Simulation summary

Compound & Symmetry & System & Theory & Remark & Result \\
\hline
ScZrRuCo & F-43m, no. 216 & using the ScZrRuIr cell parameters & r2SCAN+rVV10 & doubtful: the cells may be in different spin or electronic states, so their differences needn't come from the stated change & mean density of states in a window of roughly ±0.2 eV centred on E$_F$ 0.381 states/eV per atom; ⟨v$_F$⟩ 5.051 10⁵ m/s \\
η-AuSn$_4$ & Ccce, no. 68 & -1.5% uniaxial deformation along [100] & DFT-PBEsol & - & softest optical mode frequency at q = 0 (negative if unstable) 32.76 cm-1 \\
KBa$_2$InBr$_6$ & R3, no. 146 & - & r2SCAN+SOC & doubtful & directionally averaged hole effective mass (harmonic mean) 4.541 m_0 \\
NbPd$_2$ & Immm, no. 71 & -3% (100) biaxial strain & hybrid DFT (HSE06) & - & softest optical mode frequency at q = 0 (negative if unstable) 145.8 cm-1 \\
Ga$_6$AlAsSb$_6$ & Imm2, no. 44 & +1% uniaxial deformation along [100] & DFT-PBEsol & - & E(ε) − E(0) 0.720 meV/atom; axial stress under uniaxial loading (tensile positive) 0.828 GPa \\
IrGa$_2$ & Immm, no. 71 & - & MACE-MPA-0 (machine-learned potential) & - & softest optical mode frequency at q = 0 (negative if unstable) 89.07 cm-1 \\
Co$_3$NiTe$_8$ & R-3, no. 148 & - & DFT-PBEsol & - & mean density of states in a window of roughly ±0.4 eV centred on E$_F$ 0.653 states/eV per atom; modulus of rigidity (Hill average) 62.92 GPa; VRH-averaged elastic modulus E 156.8 GPa; maximum zone-centre phonon frequency ω$_{max}$ of the modelled cell 228.2 cm-1; alloy formation enthalpy from the Pa-3 parent compounds NiTe$_2$ and CoTe$_2$ -1.304 meV/atom; ν$_H$ 0.246 \\
InGeGaTe$_3$ & I4mm, no. 107 & +1% (100) biaxial strain & DFT (r2SCAN) & - & E(ε) − E(0) 0.989 meV/atom; average in-plane stress (tensile positive) 0.604 GPa \\
CrRh & Pmma, no. 51 & under an applied pressure of 2 GPa & hybrid DFT (HSE06) & - & theoretical electronic band gap 0.00 eV \\
RbScC$_2$S$_2$O$_4$ & P-1, no. 2 & - & DFT (r2SCAN) & - & mean high-frequency relative permittivity 3.237; isotropically averaged refractive index n(λ → ∞) 1.799 \\
CaCd$_5$ & P6/mmm, no. 191 & - & hybrid DFT (HSE06) & doubtful: it includes the strain energy of another functional's geometry & E$_{form}$ -0.19 eV per atom \\
TiSi2C3 & P3m1 & -2% uniaxial strain along [0001] & GW (G0W0 from r2SCAN) & - & theoretical min. direct gap 2.060 eV \\